| compound | symmetry | case | functional | result |
|---|---|---|---|---|
| trigonal Pt11Te13 | P3m1, #156 | - | r2SCAN+rVV10 | magnetic moment per atom 0.00 μB/atom |
| FeTi11O24 | Immm | - | r2SCAN+U | bulk modulus 226 GPa |
| Mg9Zn8Mn8O25 | I4/mmm | - | DFT-r2SCAN | theoretical density 5.28 g/cm3; formation energy ΔEcp relative to the most competing phases 61 meV atom⁻¹; atomisation energy per atom 4.63 eV per atom |
| rhombohedral NaSc6Hf2N9 | R3m, #160 | (11-20)-oriented surface | DFT-r2SCAN | surface energy γ 2.75 J/m2 |